Calculations on thermal ALD of RuAl on Al-terminated RuAl(100) from Ru(acac)2(CO)2, then AlH3(N(CH3)3) (doses: 10 Pa for 2 s then 100 Pa for 10 s, with 5 s purges, acac: acetylacetonate) with a mean-field microkinetic model on r2SCAN+rVV10//rev-vdW-DF2 (worse than guessing on published processes) (remark: this model missed its lab check; the model has no sink for the precursor's carbon, so any that stays limits growth; some by-products' volatility is assumed; the cycles deposit an excess of the co-reactant's metal, with solid Al2O3 favoured; the co-reactant alone keeps depositing its own metal) yield a net number of Al atoms deposited per unit area per cycle at 300 °C of 20 atoms/nm², a net number of Ru atoms deposited per unit area per cycle at 300 °C of 0.00 atoms/nm², a net number of Al atoms deposited per unit area per cycle at 400 °C of 1600 atoms/nm² and a net number of Ru atoms deposited per unit area per cycle at 400 °C of 0.00 atoms/nm².

Calculations on thermal ALD of CuAl2 on Al-terminated θ-CuAl2(001) from [Cu(Me-amd)]2, then Al(C2H5)3 (doses: 10 Pa for 2 s then 100 Pa for 10 s, with 5 s purges, Me-amd: N,N'-dimethylacetamidinate) with a mean-field microkinetic model on optB88-vdW//rev-vdW-DF2 (worse than guessing on published processes) (remark: this model missed its lab check; growth from the precursor alone may be false; the precursor already loosens a ligand as it lands; the model has no sink for the precursor's carbon, so any that stays limits growth; saturation is unsure, as dense layers rebuild the surface; no growth of CuAl2, with solid AlN favoured; that may be false, as this functional puts deposition too far uphill; the co-reactant alone keeps depositing its own metal; not yet steady) yield a net number of Al atoms deposited per unit area per cycle at 300 °C of 0.00 atoms/nm² and a net number of Cu atoms deposited per unit area per cycle at 300 °C of 0.00 atoms/nm².

With a mean-field microkinetic model on r2SCAN+rVV10//rev-vdW-DF2 (worse than guessing on published processes), we obtain for thermal ALD of Al3Ti on Al-terminated Al3Ti(110) from Ti(N(CH3)2)4, then AlH(CH3)2 (doses: 10 Pa for 2 s then 100 Pa for 10 s, with 5 s purges) (remark: this model missed its lab check; the model has no sink for the precursor's carbon, so any that stays limits growth; saturation is unsure, as dense layers rebuild the surface; the cycles deposit an excess of the co-reactant's metal, off the film's composition, with solid AlN favoured; the co-reactant alone keeps depositing its own metal) a net number of Al atoms deposited per unit area per cycle at 200 °C of 120 atoms/nm² and a net number of Ti atoms deposited per unit area per cycle at 200 °C of 0.15 atoms/nm².

With a mean-field microkinetic model on r2SCAN+rVV10//rev-vdW-DF2 (worse than guessing on published processes), we obtain for thermal ALD of TiAl on Al-terminated γ-TiAl(110) from TiCl4, then AlH3(N(CH3)3) (doses: 10 Pa for 2 s then 100 Pa for 10 s, with 5 s purges) (remark: this model missed its lab check; some by-products' volatility is assumed; saturation is unsure, as dense layers rebuild the surface; the slab's lower magnetic state isn't used; the cycles deposit an excess of the co-reactant's metal; the amount may depend on the film's assumed reach; the co-reactant alone keeps depositing its own metal) a net number of Al atoms deposited per unit area per cycle at 400 °C of 3900 atoms/nm² and a net number of Ti atoms deposited per unit area per cycle at 400 °C of 0.00 atoms/nm².

Calculations on thermal ALD of Al3Sc on Al/Sc-terminated Al3Sc(111) from Sc(Me-amd)Cp2, then AlH(CH3)2 (doses: 10 Pa for 2 s then 100 Pa for 10 s, with 5 s purges, Me-amd: N,N'-dimethylacetamidinate) with a mean-field microkinetic model on optB88-vdW//rev-vdW-DF2 (worse than guessing on published processes) (remark: this model missed its lab check; the model has no sink for the precursor's carbon, so any that stays limits growth; the cycles deposit an excess of the co-reactant's metal, with solid AlN favoured; the co-reactant alone keeps depositing its own metal) yield a net number of Al atoms deposited per unit area per cycle at 200 °C of 780 atoms/nm², a net number of Sc atoms deposited per unit area per cycle at 200 °C of 0.00 atoms/nm², a net number of Al atoms deposited per unit area per cycle at 300 °C of 38000 atoms/nm², a net number of Sc atoms deposited per unit area per cycle at 300 °C of 0.00 atoms/nm², a net number of Al atoms deposited per unit area per cycle at 400 °C of 120000 atoms/nm² and a net number of Sc atoms deposited per unit area per cycle at 400 °C of 0.00 atoms/nm².

With a mean-field microkinetic model on RPBE//rev-vdW-DF2 (worse than guessing on published processes), we obtain for thermal ALD of IrAl on Al/Ir-terminated IrAl(110) from Ir(acac)3, then Al(CH3CH(CH2)CH3)3 (doses: 10 Pa for 2 s then 100 Pa for 10 s, with 5 s purges, acac: acetylacetonate) (remark: this model missed its lab check; the model has no sink for the precursor's carbon, so any that stays limits growth; no growth of IrAl; that may be false, as this functional puts deposition too far uphill) a net number of Al atoms deposited per unit area per cycle at 100 °C of 0.00 atoms/nm², a net number of Ir atoms deposited per unit area per cycle at 100 °C of 0.00 atoms/nm², a net number of Al atoms deposited per unit area per cycle at 200 °C of 0.00 atoms/nm², a net number of Ir atoms deposited per unit area per cycle at 200 °C of 0.00 atoms/nm², a net number of Al atoms deposited per unit area per cycle at 300 °C of 0.00 atoms/nm² and a net number of Ir atoms deposited per unit area per cycle at 300 °C of 0.00 atoms/nm².

With a mean-field microkinetic model on rev-vdW-DF2 (worse than guessing on published processes), we obtain for CoAl thermal ALD on Al/Co-terminated CoAl(110) using Co(CO)$_3$(NO) followed by Al(CH$_3$CH(CH$_2$)CH$_3$)3 (doses: 10 Pa for 2 s then 100 Pa for 10 s, with 5 s purges) (remark: this model missed its lab check; growth from the precursor alone may be false; the model has no sink for the precursor's carbon, so any that stays limits growth; saturation is unsure, as dense layers rebuild the surface; no growth of CoAl, with solid Al2O3 favoured; that may be false, as this functional puts deposition too far uphill) a net number of Al atoms deposited per unit area per cycle at 400 °C of 0.00 atoms/nm² and a net number of Co atoms deposited per unit area per cycle at 400 °C of 0.00 atoms/nm².

Calculations on thermal ALD of Al3Ta on Al-terminated Al3Ta(110) from TaBr5, then Al(CH3)2Cl, then H2 (doses: 10 Pa for 2 s then 100 Pa for 10 s then 100 Pa for 10 s, with 5 s purges) with a mean-field microkinetic model on RPBE//rev-vdW-DF2 (worse than guessing on published processes) (remark: this model missed its lab check; saturation is unsure, as dense layers rebuild the surface; self-limited growth, off the film's composition; the amount may depend on the film's assumed reach) yield a net number of Al atoms deposited per unit area per cycle at 300 °C of 4.6 atoms/nm² and a net number of Ta atoms deposited per unit area per cycle at 300 °C of 3.7 atoms/nm².

Calculations on the thermal ALD cycle Ni(CH$_2$CHCH$_2$)$_2$ → purge → AlI$_3$ → purge → H$_2$ → purge for NiAl on the Al/Ni-terminated (110) surface of NiAl (doses: 10 Pa for 2 s then 100 Pa for 10 s then 100 Pa for 10 s, with 5 s purges) with a mean-field microkinetic model on r2SCAN+rVV10//rev-vdW-DF2 (worse than guessing on published processes) (remark: this model missed its lab check; growth from the precursor alone may be false; the model has no sink for the precursor's carbon, so any that stays limits growth; no growth of NiAl, with solid C favoured; that may be false, as this functional puts deposition too far uphill; not yet steady) yield a net number of Al atoms deposited per unit area per cycle at 100 °C of 0.00 atoms/nm² and a net number of Ni atoms deposited per unit area per cycle at 100 °C of 0.022 atoms/nm².

With a mean-field microkinetic model on optB88-vdW//rev-vdW-DF2 (worse than guessing on published processes), we obtain for the thermal ALD cycle RhF$_6$ → purge → Al(C$_2$H$_5$)$_3$ → purge for RhAl on the Al/Rh-terminated (110) surface of RhAl (doses: 10 Pa for 2 s then 100 Pa for 10 s, with 5 s purges) (remark: this model missed its lab check; saturation is unsure, as dense layers rebuild the surface; no growth of RhAl, with solid AlF3 favoured; that may be false, as this functional puts deposition too far uphill) a net number of Al atoms deposited per unit area per cycle at 100 °C of 0.00 atoms/nm² and a net number of Rh atoms deposited per unit area per cycle at 100 °C of 0.00 atoms/nm².